Computed values

elementary step H2* → 2 H* on the Al/Ir-terminated (110) surface of IrAl bearing 11.7 preadsorbed H per nm², slab area 1.02 × 10⁻¹⁴ cm² per cell; r2SCAN+rVV10//rev-vdW-DF2 (remark: the same calculation in rev-vdW-DF2 missed its lab check on clean surfaces' barriers; the clean surface's value is doubtful; it binds differently on the clean surface); transition-state energy relative to that on the clean surface, both referenced to the gas phase: 0.89 eV